DFT results

When a Ti atom (bonded to 4 I, and to N of the surface) of intact adsorbed TiI4 on β-Si₃N₄ (0001) with surface densities of 6.0 nm⁻² for NH₂ and 6.0 nm⁻² for NH (adsorbed at an areal density of 0.67/nm²) is calculated with r2SCAN ΔSCF on r2SCAN+rVV10 geometries (remark: not checked against measurements; a bond of the surface opens; less sure for a transition metal in a compound), the initial-state part of the Ti 2p3/2 shift (relative to Ti bonded to 4 I in gaseous titanium tetraiodide) is -1.92 eV.

We ran r2SCAN ΔSCF on r2SCAN+rVV10 geometries on a Ti atom (bonded to 4 Cl, and to 3 O of the surface) of intact adsorbed TiCl4 on bare α-Al2O3(0001) (coverage 0.73 per nm²) (remark: not checked against measurements; partly dissociated, with a bond stretched by over 18%; less sure for a transition metal in a compound) and found that its Ti 2p3/2 BE shift, initial-state part (reference: Ti bonded to 4 Cl in gas-phase TiCl₄) is 0.31 eV.